DFT results

4H-carborundum, W-on-Si substitution (WSi), polytype 4H, quasicubic silicon site, charge-neutral with 2 unpaired electrons, 1×10^20 defects per cm³ by r2SCAN + T-matrix and Boltzmann transport (remark: this method missed its lab check; leaves out scattering by the defect's spin or reorientation) => average rate of phonon scattering by defects at 2 THz 7.5 ns⁻¹, average rate of phonon scattering by defects at 3 THz 330 ns⁻¹, average rate of phonon scattering by defects at 4 THz 430 ns⁻¹, average rate of phonon scattering by defects at 6 THz 65 ns⁻¹, average rate of phonon scattering by defects at 8 THz 68 ns⁻¹, average rate of phonon scattering by defects at 12 THz 78 ns⁻¹